Computed values

| Compound | Symmetry | Case | Method | Result |
|---|---|---|---|---|
| MgGa2GeO6(110) | C2/c | 12.9 Å thick film | HSEsol | calculated energy gap 4.03 eV |
| Ni2Ge | P63/mmc | Sb substituting for Ge, 1 in 12 | r2SCAN meta-GGA | substitutional energy 0.81 eV |